Relaxed structures from a DFT study of Cu on Ga's site at the perfect basal screw dislocation in GaN (P63mc)

They can include metastable forms and reference structures, such as a clean host or a free molecule. Learned potentials proposed many of the starting structures, and made any amorphous part.

The defect in the dipole's cell (CuGa287N288, charge +1, net moment 1 μB), relaxed in r2SCAN:
576
Lattice="16.6421 -15.5336 1.5917 16.5744 15.5336 -1.592 0 0 12.7345" pbc="T T T"
N 23.269 7.443 -0.68
Ga 10.364 8.078 -0.634
N 12.207 7.45 -0.478
Ga 21.432 8.093 -0.513
N 21.436 10.045 -0.492
Ga 12.212 10.654 -0.49
N 21.43 4.877 -0.407
Ga 12.22 5.498 -0.42
N 17.739 7.458 -0.407
Ga 15.899 8.09 -0.401
N 15.899 10.041 -0.403
Ga 17.739 10.679 -0.396
Ga 21.402 2.93 -0.253
N 15.906 4.864 -0.316
Ga 17.742 5.508 -0.325
N 17.732 12.63 -0.319
Ga 15.895 13.264 -0.295
N 12.205 2.262 -0.187
N 17.728 2.274 -0.14
Ga 15.895 2.914 -0.149
N 15.932 -0.318 0.134
Ga 17.761 0.328 0.106
N 21.438 -0.322 0.178
Ga 12.241 0.316 0.18
Ga 23.237 0.353 0.223
N 3.858 2.275 0.211
Ga 29.73 2.903 0.215
N 17.771 -2.902 0.318
Ga 15.931 -2.269 0.297
N 12.246 -2.919 0.391
Ga 21.459 -2.273 0.402
N 10.43 -0.324 0.378
N 25.998 2.22 0.372
Ga 10.413 -2.269 0.536
Ga 23.307 -4.851 0.643
N 23.297 -2.893 0.607
Ga 7.607 2.903 0.56
N 7.612 4.854 0.609
N 10.403 -5.502 0.661
Ga 26.05 5.472 0.651
N 27.011 -5.502 0.93
Ga 6.701 -4.848 0.943
N 9.43 7.444 0.946
Ga 24.204 8.082 0.891
N 6.69 -2.893 0.968
Ga 27.015 -2.325 1.033
Ga 24.211 2.894 1.042
N 24.218 4.844 0.989
Ga 9.442 5.489 0.961
N 20.502 7.461 1.093
Ga 13.135 8.084 1.123
N 13.138 10.035 1.11
Ga 20.505 10.68 1.116
N 28.855 -2.932 1.205
Ga 4.853 -2.271 1.178
N 27.003 -0.404 1.215
N 9.392 2.247 1.241
N 13.148 4.859 1.196
Ga 20.503 5.513 1.188
N 14.975 7.453 1.191
Ga 18.662 8.095 1.178
N 18.664 10.045 1.187
Ga 14.977 10.672 1.192
Ga 6.643 0.35 1.321
N 18.667 4.871 1.272
Ga 14.983 5.502 1.262
N 14.974 12.623 1.282
Ga 18.658 13.268 1.281
N 4.836 -0.319 1.394
N 20.479 2.275 1.381
Ga 13.137 2.912 1.395
Ga 18.651 2.921 1.429
N 32.532 -0.32 1.463
Ga 1.147 0.329 1.485
Ga 28.817 0.304 1.457
N 14.971 2.27 1.458
N 14.991 -13.267 1.737
N 18.697 -0.314 1.723
Ga 15.003 0.321 1.708
Ga 20.524 0.34 1.732
Ga 18.677 -12.611 1.757
N 13.178 -0.323 1.787
N 28.796 2.244 1.801
Ga 4.793 2.927 1.842
N 18.696 -10.661 1.916
Ga 15.009 -10.034 1.931
N 15.01 -2.91 1.905
Ga 18.695 -2.266 1.901
N 24.305 -0.284 1.9
N 13.172 -10.685 2.005
Ga 20.534 -10.02 2
N 15.005 -8.083 1.998
Ga 18.694 -7.438 2.008
N 18.7 -5.487 1.996
Ga 15.008 -4.86 1.995
N 20.535 -2.897 2
Ga 13.171 -2.273 1.956
Ga 9.444 0.318 1.961
N 6.589 2.243 2.025
Ga 26.959 2.838 1.995
N 20.535 -8.07 2.093
Ga 13.164 -7.453 2.071
N 13.171 -5.503 2.081
Ga 20.539 -4.852 2.065
N 9.466 -8.105 2.249
N 9.463 -2.906 2.169
Ga 24.262 -2.242 2.191
N 26.98 4.805 2.21
Ga 6.662 5.491 2.191
Ga 24.233 -7.451 2.294
N 24.24 -5.494 2.257
Ga 9.472 -4.857 2.264
N 7.635 -5.496 2.513
Ga 26.076 -4.87 2.511
Ga 7.639 -2.256 2.55
N 23.27 7.441 2.504
N 26.066 -2.916 2.595
N 10.388 4.851 2.593
Ga 23.274 5.488 2.591
Ga 10.366 8.082 2.551
N 12.206 7.45 2.705
Ga 21.433 8.092 2.671
N 21.436 10.044 2.691
Ga 12.206 10.675 2.692
N 3.921 -2.901 2.77
Ga 29.783 -2.275 2.823
N 7.687 -0.311 2.76
Cu 26.058 0.311 2.811
N 23.221 2.255 2.759
Ga 10.378 2.907 2.83
N 21.433 4.874 2.778
Ga 12.219 5.499 2.764
N 17.739 7.457 2.776
Ga 15.899 8.091 2.783
N 15.9 10.041 2.782
Ga 17.74 10.68 2.788
Ga 21.411 2.925 2.933
N 15.907 4.865 2.868
Ga 17.742 5.508 2.858
N 17.734 12.631 2.865
Ga 15.897 13.267 2.89
N 29.789 -0.326 3.003
Ga 3.9 0.34 3.035
N 12.205 2.262 2.997
N 17.729 2.274 3.042
Ga 15.896 2.915 3.034
N 2.075 -0.315 3.051
Ga 31.614 0.325 3.072
N 17.753 -13.259 3.327
Ga 15.923 -12.617 3.339
N 15.935 -0.318 3.316
Ga 17.764 0.328 3.288
N 21.497 -0.309 3.36
Ga 12.241 0.317 3.363
Ga 23.326 0.365 3.418
N 3.859 2.276 3.394
Ga 29.742 2.919 3.395
N 15.936 -10.669 3.507
Ga 17.773 -10.024 3.513
N 17.772 -2.901 3.501
Ga 15.932 -2.269 3.48
N 21.463 -10.656 3.592
Ga 12.239 -10.049 3.618
N 17.771 -8.074 3.593
Ga 15.93 -7.442 3.587
N 15.935 -5.492 3.588
Ga 17.773 -4.853 3.579
N 12.246 -2.918 3.574
Ga 21.474 -2.262 3.584
N 10.43 -0.324 3.562
N 25.982 2.234 3.643
N 12.233 -8.097 3.669
Ga 21.467 -7.438 3.697
N 21.476 -5.483 3.672
Ga 12.243 -4.866 3.677
Ga 10.413 -2.269 3.719
Ga 7.607 2.904 3.743
Ga 10.397 -7.452 3.823
N 10.403 -5.501 3.843
Ga 23.313 -4.838 3.824
N 23.315 -2.874 3.784
N 7.613 4.854 3.792
Ga 26.049 5.487 3.833
N 23.303 -8.087 3.867
N 27.013 -5.497 4.114
Ga 6.701 -4.848 4.126
Ga 9.442 5.491 4.144
N 9.43 7.446 4.128
Ga 24.202 8.086 4.074
N 6.69 -2.893 4.152
Ga 27.015 -2.233 4.2
N 24.218 4.855 4.18
Ga 24.195 2.907 4.263
N 20.502 7.461 4.276
Ga 13.134 8.089 4.303
N 13.135 10.041 4.287
Ga 20.505 10.68 4.299
N 28.843 -2.902 4.383
Ga 4.853 -2.27 4.362
N 27.086 -0.261 4.385
N 9.392 2.247 4.424
N 13.147 4.86 4.379
Ga 14.982 5.503 4.445
Ga 20.503 5.513 4.371
N 14.974 7.455 4.374
Ga 18.662 8.095 4.361
N 18.664 10.046 4.371
Ga 14.976 10.676 4.374
Ga 6.643 0.351 4.505
N 18.667 4.871 4.456
N 14.972 12.627 4.463
Ga 18.658 13.268 4.465
N 4.836 -0.319 4.578
N 32.537 -0.316 4.647
Ga 28.889 0.347 4.618
N 14.971 2.27 4.64
N 20.48 2.274 4.562
Ga 13.137 2.912 4.579
Ga 18.652 2.921 4.611
Ga 1.15 0.33 4.67
N 14.998 -13.263 4.917
Ga 18.678 -12.61 4.94
N 18.707 -0.314 4.899
Ga 15.003 0.322 4.89
Ga 20.536 0.339 4.907
N 13.179 -0.323 4.969
N 28.821 2.28 4.986
Ga 4.793 2.928 5.025
N 18.697 -10.66 5.098
Ga 15.014 -10.028 5.111
N 15.01 -2.909 5.087
Ga 13.172 -2.273 5.139
Ga 18.7 -2.265 5.081
Ga 9.443 0.318 5.145
N 13.178 -10.673 5.183
Ga 20.534 -10.019 5.182
N 15.007 -8.079 5.18
Ga 13.166 -7.45 5.25
Ga 18.695 -7.437 5.191
N 18.702 -5.486 5.178
Ga 15.009 -4.859 5.177
Ga 20.542 -4.851 5.247
N 20.541 -2.897 5.177
N 24.316 -0.299 5.182
N 6.589 2.244 5.208
Ga 26.994 2.928 5.187
N 20.535 -8.069 5.274
N 13.171 -5.501 5.262
N 9.465 -8.095 5.429
N 24.248 -5.481 5.439
Ga 9.472 -4.856 5.448
N 9.463 -2.905 5.353
Ga 24.253 -2.244 5.396
N 26.998 4.864 5.39
Ga 6.663 5.491 5.373
Ga 24.237 -7.442 5.477
N 7.634 -5.493 5.696
Ga 26.085 -4.841 5.686
Ga 7.639 -2.256 5.733
N 23.268 7.448 5.688
Ga 10.364 8.088 5.732
N 26.083 -2.875 5.765
N 10.388 4.851 5.776
Ga 23.269 5.497 5.782
N 7.687 -0.311 5.944
N 23.2 2.248 5.949
Ga 12.219 5.501 5.946
N 12.205 7.454 5.887
Ga 21.43 8.095 5.854
N 21.435 10.046 5.875
Ga 12.21 10.672 5.875
N 3.921 -2.901 5.953
Ga 29.779 -2.267 6.006
Ga 26.058 0.352 5.99
Ga 10.378 2.907 6.013
N 21.43 4.877 5.963
Ga 17.741 5.508 6.041
N 17.738 7.458 5.959
Ga 15.898 8.092 5.966
N 15.899 10.042 5.964
Ga 17.739 10.681 5.971
N 17.732 12.631 6.048
Ga 21.4 2.928 6.122
N 15.906 4.864 6.05
Ga 15.895 13.266 6.074
N 2.076 -0.315 6.237
N 29.795 -0.319 6.19
Ga 3.901 0.34 6.219
N 12.205 2.262 6.18
N 17.729 2.273 6.223
Ga 15.895 2.915 6.216
Ga 31.62 0.326 6.261
N 17.756 -13.258 6.51
Ga 15.927 -12.614 6.523
N 15.936 -0.318 6.497
Ga 12.241 0.317 6.546
Ga 17.766 0.327 6.467
N 21.456 -0.318 6.554
Ga 23.26 0.351 6.626
N 3.86 2.276 6.577
Ga 29.754 2.924 6.586
N 15.937 -10.666 6.69
Ga 17.774 -10.023 6.696
N 17.774 -2.901 6.681
Ga 15.933 -2.268 6.662
N 10.43 -0.324 6.745
N 21.463 -10.655 6.775
Ga 12.257 -10.028 6.802
N 17.772 -8.074 6.776
Ga 15.932 -7.44 6.771
N 15.935 -5.491 6.77
Ga 17.774 -4.853 6.761
N 12.246 -2.918 6.757
Ga 21.466 -2.27 6.772
N 26 2.256 6.759
N 12.241 -8.081 6.853
Ga 21.465 -7.441 6.88
N 21.472 -5.487 6.855
Ga 12.244 -4.866 6.86
Ga 10.413 -2.269 6.903
Ga 7.607 2.903 6.926
N 23.303 -8.086 7.047
Ga 10.399 -7.449 7.006
N 10.404 -5.498 7.027
Ga 23.31 -4.847 7.011
N 23.306 -2.889 6.974
N 7.612 4.854 6.975
Ga 26.049 5.498 7.02
N 27.01 -5.489 7.293
Ga 6.7 -4.846 7.31
N 6.689 -2.892 7.335
Ga 9.442 5.49 7.326
N 9.431 7.444 7.309
Ga 24.201 8.091 7.259
Ga 27.025 -2.26 7.414
Ga 24.214 2.91 7.42
N 24.219 4.858 7.36
Ga 4.853 -2.27 7.546
N 20.5 7.463 7.46
Ga 13.135 8.086 7.487
Ga 18.661 8.096 7.544
N 13.136 10.036 7.472
Ga 20.504 10.681 7.483
N 28.854 -2.914 7.569
N 27.042 -0.317 7.573
N 9.392 2.247 7.607
N 13.147 4.859 7.561
N 18.664 4.872 7.639
Ga 14.982 5.502 7.628
Ga 20.5 5.515 7.556
N 14.975 7.453 7.557
N 18.663 10.046 7.555
Ga 14.975 10.675 7.558
N 14.972 12.625 7.648
Ga 18.656 13.268 7.649
Ga 6.642 0.351 7.689
N 20.47 2.274 7.748
N 4.835 -0.318 7.763
N 32.536 -0.318 7.836
Ga 28.852 0.325 7.792
N 14.97 2.27 7.823
Ga 13.137 2.912 7.761
Ga 18.646 2.922 7.796
Ga 1.149 0.329 7.856
N 15.007 -13.261 8.103
Ga 18.679 -12.61 8.124
N 18.689 -0.316 8.086
Ga 15.003 0.321 8.072
Ga 20.512 0.339 8.097
N 13.178 -0.323 8.152
N 28.814 2.266 8.161
Ga 4.792 2.926 8.21
N 18.696 -10.66 8.282
Ga 15.019 -10.026 8.298
N 15.011 -2.908 8.27
Ga 13.172 -2.273 8.322
Ga 18.694 -2.267 8.266
Ga 9.444 0.318 8.328
Ga 26.988 2.914 8.344
N 13.183 -10.667 8.371
Ga 20.534 -10.021 8.366
N 15.01 -8.077 8.364
Ga 13.169 -7.445 8.437
Ga 18.694 -7.438 8.375
N 13.172 -5.497 8.447
N 18.699 -5.487 8.362
Ga 15.01 -4.858 8.361
Ga 20.538 -4.856 8.431
N 20.533 -2.902 8.362
N 24.298 -0.309 8.362
N 6.589 2.244 8.392
N 20.534 -8.072 8.457
N 9.463 -2.905 8.536
N 9.464 -8.086 8.614
N 24.243 -5.493 8.624
Ga 9.472 -4.855 8.632
Ga 24.248 -2.255 8.58
N 26.996 4.854 8.568
Ga 6.661 5.488 8.557
Ga 24.235 -7.449 8.661
N 7.634 -5.489 8.88
Ga 26.079 -4.856 8.874
Ga 7.639 -2.255 8.917
N 23.268 7.447 8.872
Ga 10.365 8.078 8.915
N 26.071 -2.903 8.961
N 10.388 4.85 8.959
Ga 23.27 5.496 8.961
Ga 21.431 8.095 9.038
N 3.919 -2.9 9.137
N 7.687 -0.311 9.128
N 23.199 2.245 9.12
N 21.429 4.878 9.145
Ga 12.219 5.498 9.13
N 12.206 7.449 9.071
N 17.738 7.458 9.143
Ga 15.898 8.091 9.15
N 15.898 10.041 9.148
N 21.435 10.047 9.059
Ga 12.209 10.664 9.059
Ga 29.778 -2.273 9.191
Ga 26.047 0.322 9.183
Ga 10.378 2.906 9.196
N 15.905 4.864 9.234
Ga 17.74 5.509 9.225
Ga 17.738 10.681 9.155
N 17.73 12.632 9.233
Ga 21.401 2.929 9.301
Ga 15.892 13.265 9.257
N 2.072 -0.315 9.424
N 29.778 -0.323 9.37
Ga 3.898 0.339 9.405
Ga 31.605 0.324 9.443
N 12.205 2.262 9.363
N 17.725 2.274 9.409
Ga 15.893 2.915 9.401
N 17.758 -13.259 9.695
Ga 15.929 -12.615 9.711
N 15.929 -0.318 9.682
N 21.445 -0.32 9.736
Ga 12.242 0.316 9.73
Ga 17.756 0.328 9.653
Ga 15.931 -2.269 9.847
Ga 23.25 0.349 9.801
N 3.858 2.275 9.763
Ga 29.744 2.914 9.764
N 15.938 -10.667 9.876
Ga 17.774 -10.024 9.882
Ga 17.773 -4.854 9.946
N 12.247 -2.917 9.941
N 17.77 -2.903 9.866
N 10.431 -0.323 9.928
N 25.998 2.243 9.924
N 21.461 -10.657 9.96
Ga 12.253 -10.029 9.986
N 12.24 -8.081 10.036
N 17.772 -8.074 9.961
Ga 15.932 -7.441 9.956
N 15.934 -5.491 9.955
N 21.468 -5.491 10.039
Ga 12.245 -4.865 10.045
Ga 21.46 -2.272 9.954
Ga 21.463 -7.444 10.064
Ga 10.414 -2.269 10.087
Ga 7.607 2.903 10.11
N 23.301 -8.091 10.231
Ga 10.399 -7.447 10.192
N 10.404 -5.497 10.211
Ga 23.305 -4.853 10.193
N 23.296 -2.898 10.156
N 7.612 4.852 10.159
Ga 26.05 5.491 10.199
Ga 24.202 8.088 10.442
N 27.012 -5.503 10.477
Ga 6.7 -4.846 10.494
N 6.689 -2.891 10.519
N 24.219 4.853 10.54
Ga 9.442 5.488 10.511
N 9.43 7.442 10.494
Ga 27.018 -2.275 10.599
Ga 24.213 2.905 10.588
N 20.501 7.462 10.644
Ga 4.853 -2.27 10.729
N 13.147 4.859 10.746
Ga 20.5 5.515 10.738
N 14.976 7.452 10.741
Ga 13.135 8.081 10.67
Ga 18.661 8.096 10.728
N 13.137 10.031 10.655
N 18.663 10.046 10.738
Ga 14.975 10.673 10.742
Ga 20.504 10.68 10.667
N 28.85 -2.922 10.753
N 27.031 -0.331 10.773
N 9.392 2.247 10.791
N 18.664 4.872 10.823
Ga 14.983 5.501 10.813
N 14.969 12.625 10.833
Ga 18.657 13.268 10.832
N 4.836 -0.319 10.946
Ga 6.643 0.35 10.873
N 20.47 2.275 10.93
Ga 13.137 2.911 10.946
N 32.521 -0.318 11.023
Ga 1.14 0.328 11.041
Ga 28.838 0.316 10.975
N 14.97 2.27 11.008
Ga 18.646 2.923 10.979
N 15 -13.263 11.286
Ga 18.678 -12.612 11.31
N 13.178 -0.323 11.337
N 18.683 -0.317 11.27
Ga 15.002 0.321 11.258
Ga 20.504 0.339 11.276
N 28.807 2.257 11.343
Ga 4.793 2.926 11.394
N 18.696 -10.662 11.468
Ga 15.015 -10.03 11.482
N 15.008 -8.08 11.548
N 18.697 -5.488 11.547
Ga 15.01 -4.859 11.546
N 15.01 -2.909 11.455
N 20.53 -2.904 11.547
Ga 13.172 -2.273 11.507
Ga 18.691 -2.268 11.45
N 24.285 -0.317 11.525
Ga 9.444 0.318 11.512
Ga 26.981 2.9 11.521
N 13.179 -10.675 11.553
Ga 20.533 -10.021 11.551
N 20.534 -8.072 11.643
Ga 13.168 -7.448 11.622
Ga 18.694 -7.439 11.56
N 13.172 -5.499 11.632
Ga 20.537 -4.857 11.615
N 6.589 2.243 11.577
N 9.463 -2.906 11.72
Ga 6.662 5.488 11.741
N 9.464 -8.091 11.797
Ga 24.232 -7.454 11.844
N 24.237 -5.499 11.808
Ga 9.472 -4.857 11.816
Ga 24.24 -2.261 11.754
N 26.992 4.842 11.75
N 7.634 -5.492 12.064
Ga 26.074 -4.873 12.054
N 26.06 -2.924 12.138
Ga 7.64 -2.256 12.101
N 10.388 4.85 12.144
Ga 23.272 5.49 12.141
N 3.92 -2.901 12.321
N 7.687 -0.311 12.311
N 23.2 2.246 12.298
Ga 29.772 -2.28 12.374
Ga 26.02 0.303 12.376
Ga 10.378 2.907 12.381
N 2.073 -0.316 12.604
N 29.75 -0.329 12.567
Ga 3.899 0.339 12.586
Ga 31.591 0.321 12.634
N 17.752 -13.26 12.88
Ga 15.921 -12.619 12.894
N 15.934 -10.671 13.061
N 21.462 -10.657 13.144
Ga 17.771 -10.025 13.066
N 17.77 -8.075 13.145
Ga 15.93 -7.443 13.14
N 15.934 -5.493 13.14
Ga 17.773 -4.854 13.131
Ga 12.249 -10.039 13.169
N 12.239 -8.089 13.22
Ga 21.464 -7.442 13.248
N 21.469 -5.488 13.224
Ga 12.243 -4.868 13.229
N 23.301 -8.091 13.417
Ga 10.398 -7.455 13.376
